Calculated properties

Q: What does r²SCAN give for Co5Pt (Cmmm)?
A: The states at the Fermi level is 0.68 per eV per atom.

Q: What does r²SCAN give for TaV5Mo4 (P4/mmm)?
A: The nearest neighbours (V–Mo) is 2.62 Å and the nearest neighbours (Ta–V) is 2.74 Å.

Q: What does r2SCAN+rVV10 give for cubic Hg3Se2Cl2 (I213, no. 199)?
A: The electrons per atom (filled shells, Hg 5d) is 9.9, the band centre from the valence band top (filled shells, Hg 5d) is -5.57 eV, the electrons per atom (filled shells, Se 4p) is 4.7, the band centre from the valence band top (filled shells, Se 4p) is -1.91 eV, the electrons per atom (filled shells, Cl 3p) is 5.7 and the band centre from the valence band top (filled shells, Cl 3p) is -1.51 eV.

Q: What does r²SCAN give for monoclinic Na3CeSc2S6 (C2/m, no. 12)?
A: The distance to the next valence band of its spin is 1.99 eV and the distance to the valence top of the other spin is 1.96 eV.

Q: What does GW (G0W0 from r2SCAN) give for K2Pt(IO3)6 (R-3)?
A: The calculated least direct gap is 4.51 eV, the quasiparticle weight at valence top is 0.75, the quasiparticle weight at conduction bottom is 0.77, the calculated band gap with spin-orbit coupling is 4.34 eV and the calculated least direct gap with spin-orbit coupling is 4.38 eV.

Task: estimate the r²SCAN result for BiPtO3 (P21/m).
Answer: formation energy -0.93 eV/atom

Task: estimate the r2SCAN+rVV10 result for tetragonal Ba2PdPt3Bi4 (P-4m2, no. 115).
Answer: plasma frequency 3.80 eV, rms Fermi velocity 5.06 ×10⁵ m/s, resistivity times mean free path 19.4 ×10⁻¹⁶ Ω m², lowest plasma frequency 2.04 eV, highest plasma frequency 4.42 eV and resistivity times mean free path along best axis 14.3 ×10⁻¹⁶ Ω m²

Task: estimate the r2SCAN+rVV10 result for monoclinic Cs2Cu2HgCl6 (C2/m, no. 12).
Answer: mean Bader charge (Cs) 0.88 e, mean Bader charge (Cu) 0.61 e, mean Bader charge (Hg) 0.89 e and mean Bader charge (Cl) -0.65 e

Task: estimate the r²SCAN result for VRuRh2 (P4/mmm).
Answer: absorption of a small sphere in water (400 to 700 nm) 5.5 μm²/μm³ and absorption of a small sphere in water (700 to 1350 nm) 2.2 μm²/μm³

Q: What does r²SCAN give for tetragonal SrMg2PtSn (I4mm, no. 107)?
A: The electrons per atom (filled shells, Pt 5d) is 9.5, the band centre from the Fermi level (filled shells, Pt 5d) is -2.94 eV, the electrons per atom (filled shells, Sn 5s) is 1.7, the band centre from the Fermi level (filled shells, Sn 5s) is -7.23 eV, the electrons per atom (filled shells, Sn 5p) is 4.0 and the band centre from the Fermi level (filled shells, Sn 5p) is -1.91 eV.

Q: What does r2SCAN+rVV10 give for tetragonal Ba7InSb2O2 (I4/mmm, no. 139)?
A: The elastic constant (C11) is 72.1 GPa, the elastic constant (C12) is 25.0 GPa, the elastic constant (C13) is 22.1 GPa, the elastic constant (C33) is 58.2 GPa, the elastic constant (C44) is 19.6 GPa and the elastic constant (C66) is 22.5 GPa.

Q: What does r²SCAN give for monoclinic BaSr4Ni (C2/c, no. 15)?
A: The nearest neighbours (Sr–Ni) is 2.96 Å and the nearest neighbours (Ba–Sr) is 4.33 Å.